First-principles data

- Ba2SrSi6N2O12 [No. 143]: r²SCAN+rVV10 (remark: doubtful: it includes the strain energy of another functional's geometry) energy of formation -3.01 eV per atom
- Na6S5O [No. 157]: DFT-PBEsol energy of formation -0.90 eV per atom
- BiSbO2Br2 [No. 74]: SevenNet-l3i5+D3(BJ) (machine-learned potential) energy of formation -1.28 eV per atom
- Ti2TaCo6Al3 [No. 25]: DFT-PBEsol energy of formation -0.36 eV per atom
- Al3InP2As2 [No. 42]: DFT-r2SCAN (remark: doubtful: it includes the strain energy of another functional's geometry) energy of formation -0.61 eV per atom
- Si2GeC [No. 186]: SevenNet-0 (machine-learned potential) (remark: doubtful: it relaxed to a cell whose proportions differ from the given one's by over 8%) energy of formation 0.24 eV per atom
- NaLiTaNbO6 [R3]: DFT-PBEsol energy of formation -2.68 eV per atom
- Cu3RhCo2Al6 [No. 65]: PET-OMat-S (machine-learned potential) energy of formation -0.47 eV per atom
- Lu3AlO6 [R-3]: SevenNet-l3i5 (machine-learned potential) energy of formation -3.52 eV per atom
- GaAl4P3Sb2 [No. 160]: DFT-PBEsol energy of formation -0.28 eV per atom
- WMoS4 [Cm]: DFT (LDA) (remark: doubtful: it includes the strain energy of another functional's geometry) energy of formation -1.06 eV per atom
- In6Al5GaP10As2 [P1]: SCAN (remark: doubtful: it includes the strain energy of another functional's geometry) energy of formation -0.48 eV per atom